First-principles data

formula	symmetry	case	method	remark	result
TiNbSi	P31m	W replacing Ti (W<sub>Ti</sub>), substitution level 1/9	rev-vdW-DF2	-	density of states within about 0.4 eV of the Fermi level 0.803 states/eV per atom
TiMo8	I4/mmm	neutral Mo vacancy (next to 6 Mo and 2 Ti), 27-atom cell	rev-vdW-DF2	-	density of states within about 0.4 eV of the Fermi level 0.733 states/eV per atom
HfTiTa2Ge2	I4mm	-	HSE06	-	density of states within about 0.4 eV of the Fermi level 0.388 states/eV per atom
SrFeO<sub>2</sub>Cl	C2/m	neutral Fe vacancy defect (Vac<sub>Fe</sub>), 30-atom simulation cell	PBEsol	not the ground state; doubtful: the moment doesn't fit the electron count, so bands are partly filled on this k-mesh	density of states within about 0.4 eV of the Fermi level 0.342 states/eV per atom; spin polarisation near the Fermi level -29.95 %; net spin moment of the cell 19.12 μB; largest spin moment on one atom 3.130 μB
CoNi<sub>5</sub>Si<sub>6</sub>	Pmm2	neutral Si antisite on the Ni site (Si<sub>Ni</sub>) (site 2 of 5), 48-atom simulation cell	r2SCAN-L	-	density of states within about 0.4 eV of the Fermi level 0.329 states/eV per atom
Sr<sub>5</sub>Ag<sub>3</sub>	Fmmm	neutral interstitial Ag (Ag<sub>i</sub>), 32-atom simulation cell	HSEsol	-	density of states within about 0.4 eV of the Fermi level 0.577 states/eV per atom
Nb<sub>14</sub>WFe	P4/mmm	-	LDA	-	density of states within about 0.4 eV of the Fermi level 1.170 states/eV per atom
ordered Hf<sub>0.2</sub>Zr<sub>0.2</sub>Ti<sub>0.6</sub>N	R3m	C replacing N (C<sub>N</sub>) (site 3 of 5), C doping level: 20%	MS-PBEl	-	density of states within about 0.4 eV of the Fermi level 0.342 states/eV per atom
fluorite-type NiSi<sub>2</sub>	-	-	PBEsol	-	density of states within about 0.4 eV of the Fermi level 0.328 states/eV per atom
In3GaBi4	P-43m	Sn substituting for Ga, 1 in 4	LDA	-	density of states within about 0.4 eV of the Fermi level 0.473 states/eV per atom
MgCo	Fd-3m	-	LDA	-	density of states within about 0.4 eV of the Fermi level 1.144 states/eV per atom; largest spin moment on one atom 0.002 μB
YCuSi	P6<sub>3</sub>/mmc	Zn replacing Si (Zn<sub>Si</sub>), substitution level 1/8	r2SCAN	-	density of states within about 0.4 eV of the Fermi level 0.462 states/eV per atom
ordered TiNiGe<sub>0.75</sub>Si<sub>1.25</sub>	Pm	-	PBEsol	-	density of states within about 0.4 eV of the Fermi level 0.656 states/eV per atom
ScPtGaAl	Cmc21	-	HSE06	-	density of states within about 0.4 eV of the Fermi level 0.305 states/eV per atom
A15 Mo3Pt	Pm-3n	Ir substituting for Pt, 25% Ir	PBEsol	doubtful	density of states within about 0.4 eV of the Fermi level 1.024 states/eV per atom
Pt<sub>2</sub>Te<sub>3</sub>	R-3c	neutral Te vacancy defect (Vac<sub>Te</sub>), 30-atom simulation cell	HSE06	-	density of states within about 0.4 eV of the Fermi level 0.396 states/eV per atom
Ti<sub>3</sub>Pt	Pm-3n	Mg replacing Pt (Mg<sub>Pt</sub>), substitution level 1/8	r2SCAN+D3(BJ)	-	density of states within about 0.4 eV of the Fermi level 1.131 states/eV per atom
Cs<sub>2</sub>PdAuO<sub>4</sub>	Amm2	-	HSE12s	-	density of states within about 0.4 eV of the Fermi level 0.382 states/eV per atom
Ti<sub>3</sub>IrO(110) surface	Cmcm	d<sub>slab</sub> = 8.6 Å	r2SCAN+rVV10	-	density of states within about 0.4 eV of the Fermi level 0.733 states/eV per atom
Y<sub>2</sub>IrNi<sub>3</sub>Ga<sub>4</sub>	C222	Co replacing Ni (Co<sub>Ni</sub>) (4-fold site), substitution level 1/9	HSE06	-	density of states within about 0.4 eV of the Fermi level 0.439 states/eV per atom
Y<sub>2</sub>AgNi<sub>3</sub>Ge<sub>4</sub>	C222	Al replacing Ge (Al<sub>Ge</sub>) (site 2 of 3), substitution level 1/12	HSE06	-	density of states within about 0.4 eV of the Fermi level 0.341 states/eV per atom
V6CrRu5	Immm	-	PBEsol	-	density of states within about 0.4 eV of the Fermi level 1.130 states/eV per atom; shear modulus (Hill average) 110.2 GPa; Young's modulus (Hill average) 291.5 GPa; Poisson's ratio (Hill average) 0.322; longitudinal speed of sound in a polycrystal 6.734 km/s; transverse speed of sound in a polycrystal 3.450 km/s
Fe<sub>7</sub>Co<sub>5</sub>PdNi	P4mm	-	r2SCAN	-	density of states within about 0.4 eV of the Fermi level 0.635 states/eV per atom; spin polarisation near the Fermi level -59.85 %; shear modulus (Hill average) 80.90 GPa; Young's modulus (Hill average) 212.6 GPa; elastic constant C11 253.2 GPa; elastic constant C12 150.1 GPa
Sc<sub>3</sub>RuGa<sub>3</sub>Ge<sub>2</sub>	P31m	-	HSE06	-	density of states within about 0.4 eV of the Fermi level 0.183 states/eV per atom